tetragonal Cs₂CuAuCl₆ (cesium copper gold chloride) [I4/mmm, No. 139]; GAM; formation energy from the elements -1.1 eV per atom
tetragonal ScMnC₂ (scandium manganese carbide) [P4/nmm, No. 129]; WC; formation energy from the elements -0.3 eV per atom
hexagonal Sc₆ZnS₂ (scandium zinc sulfide) [P6̄2c, No. 190]; PBEsol; formation energy from the elements -0.9 eV per atom
tetragonal Nb-Co-Zn compound Nb₅CoZn₄ [P4/mmm, No. 123]; PBEsol; formation energy from the elements -0.1 eV per atom